Computed values

Zn4TeO7 (F-43m) by HSE => theoretical least direct gap 1.67 eV, density 5.29 g/cm³, energy above competing phases 120 meV/atom